DFT results

a shorted capacitor of tetragonal (P4mm) PbZr0.5Ti0.5O3 (001) between Cr(001) electrodes, 17 cation planes thick, ending in PbO, ordered alloy, bcc Cr strained to fit the film, abrupt single-domain model, at the interface that the polarization points toward | r2SCAN+rVV10 (remark: not checked against measurements) | area-normalised count of contacts from film oxygen to electrode chromium: 6.3 per nm² | smallest interatomic separation between film-side O and electrode-side Cr: 1.91 Å | avg. contact length, film O to electrode Cr: 1.96 Å | area-normalised count of contacts from film lead to electrode chromium: 18.9 per nm² | smallest interatomic separation between film-side Pb and electrode-side Cr: 2.52 Å | avg. contact length, film Pb to electrode Cr: 3.11 Å
trivalent silicon center (three Si-Si back bonds) plus added oxygen near the (001) Si/HfSiO4 boundary, 0.6 Å into the Si from interface 2, the lower (001) face of Si against HfSiO4 | HISS (remark: one site in one model; the site was built around H, so may be tight; a lower structure may be missing; the passivant also bonds to other atoms; includes a wider rearrangement of the stack; not checked against measurements) | energy of passivation with O2 molecules as the source or sink of atoms (EF midway between the Si VBM and CBM, negative if exothermic): -2.82 eV | passivation energy using H2O, liberating H2, negative when exothermic, with EF at gap centre of Si: -0.07 eV
Si-C bond cleavage of the SiF3-CH2NH2 cluster by the OH⁻ anion in aqueous solution (pristine or plasma-exposed low-k film model), 3 further explicit waters, etchant at 1 mol/L, associative path | PBE0-D3(BJ)/SMD//B3LYP-D4 (remark: this method missed its lab check; the change with temperature is unreliable) | log10(k_Eyring/s⁻¹) per bond at 80 °C with 1 mol/L etchant: -4.4
otherwise H-covered 4H-SiC(11-20), reaction C2H4(g) → C2H4* (addition to dangling bonds; one C atom bonds to each site) at two top atoms that face each other across a trough (bare Si and bare C), 1.07 nm² cell | RPBE//r2SCAN+rVV10 (remark: not checked against measurements) | E(product) − E(separated reactants): -2.61 eV
interstitial H in non-crystalline Sn-Zn oxide of metal ratio Sn:Zn = 1:1, charge -1, with H bonded to Sn at 1.73 Å, Zn at 2.09 Å, and 2.25 Å from the nearest O | r2SCAN meta-GGA (remark: a learned potential made the glass; this method's wavenumbers just missed their lab check) | ω_max of H (harmonic): 1694 cm-1 | Bader charge of H: -0.35 e
molybdenum disilicide (I4/mmm), (001) cleavage through a layer of interstitial H, C11b structure, 2.44 H per nm² or 1 per 4 primitive cells of the plane, neutral cell, cut between atomic planes 1.33 Å apart, with Si outermost on both sides | r2SCAN meta-GGA | unrelaxed separation energy at an opening displacement of 0.25 Å: 0.397 J m-2 | unrelaxed separation energy at an opening displacement of 0.45 Å: 1.027 J m-2 | unrelaxed separation energy at an opening displacement of 0.57 Å: 1.447 J m-2 | unrelaxed separation energy at an opening displacement of 0.65 Å: 1.728 J m-2 | unrelaxed separation energy at an opening displacement of 0.9 Å: 2.565 J m-2 | unrelaxed separation energy at an opening displacement of 1.4 Å: 3.775 J m-2
monoclinic hafnium oxide (P2_1/c), nearest-neighbor W_Hf–Si_Hf pair, charge +1, C1 symmetry | r2SCAN meta-GGA | mean separation of the defect's silicon atom from 3 neighbouring oxygen atoms: 1.662 Å | total spin moment m_spin: 1 Bohr magnetons
CH2C(O)CHC(O)O* → CHC(O)CHC(O)O* + H* on Pt(111) | optB88-vdW//rev-vdW-DF2 (remark: the same calculation in rev-vdW-DF2 missed its lab check) | activation energy from the adsorbed reactant: 1.10 eV
unpassivated a-Al2O3, one impact of a neutral 25 eV Ar atom, incident along the normal, aimed at a point 0.1 Å from the middle of the widest gap between the top atoms, on a line that passes 0.60 Å from O 1.6 Å below the top and 1.78 Å from Al 1.7 Å below the top, slab at 0 K | RPBE on r2SCAN geometries (remark: not checked against measurements; one trajectory, not a mean; a learned potential made the glass; too near zero to tell its sign) | residual energy change ΔE (relaxed slab and departed species at rest minus unperturbed slab and free projectile): 0.51 eV
2H-WS2 (P63/mmc) with Fe on 4.17% of the W sites (7.7×10²⁰ cm⁻³), bulk layered crystal, periodic array of neutral dopants, at the undoped r2SCAN+rVV10 lattice, site symmetry -6m2, no spin-orbit coupling | LAK on r2SCAN+rVV10 geometries (remark: not checked against measurements; another form is close in energy, and other methods may prefer it) | energy shift of the bottom of the conduction band on doping, with the cores of the host atoms lined up: 0.053 eV | remaining spectral weight at the bottom of the conduction band: 85 % | Fe character of the CBM: 8.5 % | exchange splitting of the conduction band minimum (minority minus majority spin): -0.109 eV
Si2N2O film on the Si(001) substrate, N vacancy (charge +1; 0.7 Å into the amorphous Si2N2O from the interface; nearest its centre are O at 0.4 Å, Si at 1.6 Å and Si at 2.1 Å) in a stack | PBEsol on HSE06 geometries (remark: atoms' shifts narrowly missed their lab check; one small model of the interface; atoms move off their sites) | initial-state N 1s BE with the defect minus that without it, for one atom 3.6 Å from the defect center: 0.02 eV | initial-state Si 2p BE with the defect minus that without it, for one atom 3.6 Å from the defect center: 0.03 eV | initial-state O 1s BE with the defect minus that without it, for one atom 3.8 Å from the defect center: 0.36 eV | initial-state Si 2p BE with the defect minus that without it, for one atom 3.9 Å from the defect center: 0.00 eV
amorphous In-Zn mixed oxide with a molar In-to-Zn ratio of 5:1, O atom (bonded to 3 In; 3.97 Å from the defect) at interstitial H (charge +1; as a hydroxyl; nearest metals Zn at 2.4 Å, In at 2.6 Å, In at 2.7 Å, In at 3.0 Å and In at 3.1 Å) | r2SCAN meta-GGA (remark: not checked against measurements; a learned potential made the glass; without the cell's charged background, about 0.2 eV higher per unit of positive charge; with the core hole its sign may differ) | initial-state O 1s binding energy relative to the average for oxygen in the defect-free film: 0.16 eV | initial-state oxygen 1s core-electron binding energy minus that of the same atom without the defect: 0.19 eV
h-boron nitride (P6_3/mmc), nearest-neighbor C_N–B_N pair, at the measured lattice, charge 0, spin 1/2, about C1 symmetry, nucleus: B with 2 N at 1.44 to 1.48 Å and 1 B at 1.76 Å, 1.76 Å from the atom with the most spin | r2SCAN on HSE06 geometries | boron-11 quadrupole coupling constant (QCC): 3.32 MHz | local spin population from Voronoi analysis: 0.107 electrons
5-atom Cu cluster on clean Ge(100), p(2×2) asymmetric-dimer reconstruction, lowest form found, unreacted with the surface | rev-vdW-DF2 (remark: the same calculation in r2SCAN+rVV10 missed its lab check; an atom lies within the surface; may include a change of the surface itself; includes the cost of raising sunken adatoms to the surface; includes a change of depth between the clusters; rests on an intact structure that is metastable against reacting with the surface) | energy cost of splitting off one atom as an isolated adatom: 0.10 eV
pristine Ta(110), ordered monolayer of the phosphonic acid C11H26NO3P (R-PO(OH)2 → RPO3H* + ½ H2, R = 11-aminoundecyl), 3.72 molecules per nm², 2 per cell | optB88-vdW on rev-vdW-DF2 geometries (remark: not checked against measurements) | grafting energy per molecule from the vapour onto the ungrafted surface (favourable when negative): -4.52 eV
Si–C bond breaking by HF molecules in aqueous solution for SiF3–CH2NH2, a cluster model of an unexposed or plasma-treated low-k dielectric film, 3 further explicit waters, etchant at 1 mol/L, associative path | LC-ωPBE-D3(BJ)/SMD//B3LYP-D4 (remark: this method missed its lab check) | overall free-energy barrier ΔG‡ (25 °C, largest climb from the reactants or any earlier minimum, even an off-pathway one): 119.8 kJ mol⁻¹ | log10(k_Eyring/s⁻¹) per bond at 25 °C with 1 mol/L etchant: -8.2
amorphous In-Ga-Zn-O (In:Ga:Zn = 1:3:6), O atom (bonded to 2 In and 2 Zn; 3.85 Å from the defect) at interstitial H (charge -1; as H on metal; nearest metals Zn at 1.6 Å, Zn at 1.9 Å, Zn at 2.7 Å, Ga at 2.9 Å and Zn at 3.3 Å) | r2SCAN meta-GGA (remark: not checked against measurements; a learned potential made the glass; usually not the lowest form at this charge; includes a lasting rearrangement of the glass; without the cell's charged background, about 0.2 eV higher per unit of positive charge; with the core hole its sign may differ) | initial-state O 1s binding energy relative to the average for oxygen in the defect-free film: 0.03 eV | initial-state oxygen 1s core-electron binding energy minus that of the same atom without the defect: -0.18 eV
the gas-phase dissociation ZrCl3(NiPr2)⁻ → ZrCl2(NiPr2) + Cl⁻ | ωB97M-V//ωB97X-D3(BJ) (remark: not checked against measurements) | dissociation energy at 0 K: 2.60 eV
clean (10-10) surface of GaN, surface Ga atom (bonded to H and 3 N; 0.1 Å above the adsorbate-free surface's top heavy atom) beside reacted SiH3(NiPr2) (split into C6H16NSi (on Ga and N) and H (on Ga)), coverage 1.01 per nm² | PBEsol ΔSCF on r2SCAN+rVV10 geometries (remark: its lab check passed, but had no case like this; its calibration, in a metal, may not carry over; other products may be lower) | BE(Ga 2p3/2) relative to E_vac of the surface prior to adsorption (single-line experimental calibration): 1121.93 eV
pristine Al(111), ordered monolayer of the thiol C6H6S (R-SH → RS* + ½ H2, R = phenyl) | rev-vdW-DF2 (remark: this kind of calculation missed its lab check) | grafting density giving the lowest per-molecule energy (of 3.63, 4.15 and 4.84): 3.63 molecules/nm²
reaction Ru(dmpd)2* + H* → Ru(dmpd)* + Hdmpd* on Ru(10-11), Hdmpd: 2,4-dimethyl-1,3-pentadiene, dmpd: 2,4-dimethylpentadienyl | rev-vdW-DF2 (remark: this method puts whole depositions too far uphill) | reaction energy E_rxn, non-interacting separate adsorbates: -3.29 eV
amorphous SiO2 with 4.1 OH/nm², band of the Si-O stretch of OH bonded to Si (mixed with the motion of the slab's own bonds; the 2nd highest in wavenumber of 3 such; 2 modes per cell) at the reacting site after the step O-H* + HfCl4 → O-HfCl3* + HCl, 1.5 nm² cell | rev-vdW-DF2 (remark: not checked against measurements; one small patch, and a learned potential made the glass; the product may have lower forms) | per-cell infrared absorption intensity for light polarized normal to the surface: 42 km/mol
H/Si(001)-(2×1) (fully covered apart from the reacting sites), band of the antisymmetric Ge-H stretch of GeH2 bonded to two Ge (one mode per cell) at the reacting site after the step Ge2H6(g) → Ge2H5* + H* (at the two atoms of one dimer (bare Ge and bare Ge)), 2.4 nm² cell | DFT (PBEsol) (remark: not checked against measurements; the product may have lower forms) | per-cell infrared absorption intensity for light polarized normal to the surface: 7.3 km/mol
hydroxylated rutile SnO2(110) with surface densities of 4.7 terminal and 4.7 bridging OH per nm², Cl atom (in Cl5Si2; bonded to Si; one of 5 alike) of the adsorbed product of the step O-H* + Si2Cl6 → O-Si(SiCl3)Cl2* + HCl (SiCl3 = trichlorosilyl), coverage 0.78 per nm² | r2SCAN+rVV10 (remark: the product may have lower forms) | internuclear distance of the chlorine-silicon bond: 2.04 Å | height h above the top non-H atom of the adsorbate-free slab: 2.5 Å